Calculated properties

Pb₃CdTe₄ [Imma, no. 74] ((100) biaxial strain, ε_∥ = -2.4%, ε_⊥ = 0) was studied in GGA-PBEsol, where its computed band gap equals 0.00 eV.
ordered LiBeAs₀.₅Sb₀.₅ [P6̄m2, no. 187] was studied in PET-MAD-S 1.6 (machine-learned potential), where its shear modulus (Hill average) equals 29.00 GPa, its Young's modulus (Hill average) equals 72.29 GPa, its elastic constant C11 equals 155.7 GPa, its elastic constant C12 equals 53.14 GPa, its elastic constant C13 equals 9.66 GPa and its elastic constant C33 equals 51.29 GPa.